Simulation summary

Compound	System	Theory	Remark	Quadrupole coupling C_Q of ⁶⁷Zn [MHz]
amorphous indium zinc oxide with an atomic In:Zn ratio of 1:1	Zn atom (bonded to 4 O; 3.85 Å from the defect) at an O vacancy holding two H (charge 0; as two H on metals; the missing O was bonded to 3 In and 1 Zn; nearest metals Zn at 1.9 Å, In at 2.1 Å, In at 2.2 Å, In at 2.8 Å and In at 3.0 Å)	HSE06 on r2SCAN geometries	such values missed their lab check; a learned potential made the glass; the sign means little, as η is near 1	-18.0